Computed values

Q: What does PET-OMat-S (machine-learned potential) give for a neutral vacancy on the Zn sublattice (site 2 of 4) in triclinic Zn7Ga3 [P-1, triclinic] (30-atom cell, Zn-rich growth conditions)?
A: The defect formation energy is 0.22 eV.